- VMo3Te2S6 (space group Pm): r2SCAN+rVV10+SOC DOS near E$_F$ (about ±0.4 eV) 0.343 states/eV per atom
- Mo2 Si8 Ta1 W1 (space group Pmmm), neutral Ta-on-Si antisite defect (next to 4 Mo, 5 Si and 1 Ta), supercell of 24 atoms: AM05 DOS near E$_F$ (about ±0.4 eV) 0.252 states/eV per atom
- As5 Ga6 Sb1 (space group R3): PET-OMAD-S (machine-learned potential) formation enthalpy -0.27 eV atom⁻¹
- Al1 Cu3 In2 O6 (space group C2/m), neutral vacant Cu site (4-fold site), 36-atom supercell, elemental reference states: r²SCAN formation energy 1.22 eV
- hexagonal CdSe(10-10) slab, d$_{slab}$ = 7.4 Å: LDA calculated lowest direct bandgap 1.221 eV; vs experimental value: bulk CdSe (hexagonal, P63mc): band gap = 1.7 eV
- ordered Hf$_{0.2}$Zr$_{0.8}$N (space group R-3m): LDA (remark: doubtful: it includes the strain energy of another functional's geometry) formation enthalpy -2.40 eV atom⁻¹
- Si1 Ti1, (010) thin film, about 12 Å thick, with tantalum in place of the outermost titanium: PBE DOS near E$_F$ (about ±0.2 eV) 0.658 states/eV per atom
- Cu3 Ni2(10-11) slab (space group R-3m), d$_{slab}$ = 6.4 Å: PBE (remark: doubtful: it includes the strain energy of another functional's geometry) surface energy γ 1.91 J/m²
- Hg3 Se2 Te2 Zn1 (space group Cm): PBEsol mean nearest-neighbour (NN) distance of selenium for a coordination number of 4 2.627 angstrom
- ordered SnS$_{1.5}$Se$_{0.5}$ (space group Pm), atomically thin sheet, N = 3 layers: LDA calculated bandgap energy 0.72 eV
- delta-WN(11-20) slab (space group P-6m2), d$_{slab}$ = 5.7 Å: r²SCAN workfunction 4.60 eV; vs experimental value: WN (phase not stated): work function = 5 eV
- C3 Pb1 Si3 Sn1 (space group R3m), atomically thin sheet, N = 2 layers: r2SCAN+rVV10 DOS near E$_F$ (about ±0.2 eV) 0.204 states/eV per atom
- Sr2ZrTiO6 (space group P4/m): PBEsol average high-frequency dielectric constant 5.418, orientationally averaged refractive index in the long-wavelength limit 2.328, n$_e$ − n$_o$ 0.019
- ordered CuBr$_{0.5}$Cl$_{0.5}$ (space group P-4m2): PET-OMAD-S+D3(BJ) (machine-learned potential) volume per atom 19.4 A^3/atom
- As2 In3 N1(11-20) slab (space group P3m1), d$_{slab}$ = 8.1 Å: PBEsol EA 4.49 eV
- wurtzite InP (space group P63mc), (10-10) surface, 7.3 Å film: LDA ionisation energy 5.30 eV; vs experimental value: InP (F-43m): ionisation energy = 5.7 eV (photoemission threshold)
- C4 Ge2 Si5 Sn1 (space group P3m1), As dopant on a C site (site 4 of 4), substitution level 1/12: LDA DOS near E$_F$ (about ±0.4 eV) 0.170 states/eV per atom
- As1 Br1 Ga2 (space group Pmn2$_1$): LDA formation enthalpy -0.29 eV atom⁻¹
- K2BiNbO6 (space group Fm-3m): PBEsol volume per atom 13.5 A^3/atom
- Se4 Sn1 V1 (space group P2/m), atomically thin sheet, N = 2 layers: PBE+D3(BJ) total magnetic moment per atom 0.14 Bohr magnetons per atom
- Cu1 Na1 O2 (space group C2/m): r2SCAN+D3(BJ)-ATM B$_0$ 77 GPa
- Bi1 Sb3 Se4 Te2 (space group Pm), atomically thin sheet, N = 2 layers: PBE+D3(BJ) directional harmonic mean hole mass ⟨1/m$_h$*⟩⁻¹ 0.275 m_0
- B32 LiAl: rSCAN DOS near E$_F$ (about ±0.4 eV) 0.135 states/eV per atom
- Al2 O3(11-20) slab (space group R3m), d$_{slab}$ = 9.0 Å: PBE+D3 ionisation energy 6.68 eV
- AlB2-type HfB2 (space group P6/mmm), (11-20) surface, 9.4 Å film: r2SCAN+rVV10 (remark: doubtful: it includes the strain energy of another functional's geometry) surface energy γ 4.09 J/m²
- B6 Pt1 Rh5 (space group R32), neutral vacant Rh site (site 1 of 2), 24-atom supercell, elemental reference states: PBEsol formation energy 2.86 eV
- Ba2 Ir1 O4(001) slab (space group I4/mmm), d$_{slab}$ = 6.5 Å: r²SCAN DOS near E$_F$ (about ±0.2 eV) 0.470 states/eV per atom
- zinc-blende BP (space group F-43m), neutral Li interstitial, 54-atom cell, P-rich: PET-OMat-S (machine-learned potential) formation energy 0.95 eV
- thiospinel LiTi$_2$S$_4$: PBE volume per atom 18.7 A^3/atom
- S2 Se2 Sn1 V1 (space group Pm): LDA total magnetic moment per atom 0.09 Bohr magnetons per atom
- As2 Be1 Ge1(11-20) slab (space group R3m), d$_{slab}$ = 7.6 Å: r²SCAN EA 4.79 eV
- Cl3 Cs2 F3 Tl2 (space group R3m): PBE volume per atom 29.1 A^3/atom